Calculated properties

21R-SiC (R3m) by PET-OMat-S (machine-learned potential) → energy difference ΔE with respect to the P63mc phase -0.14 meV atom⁻¹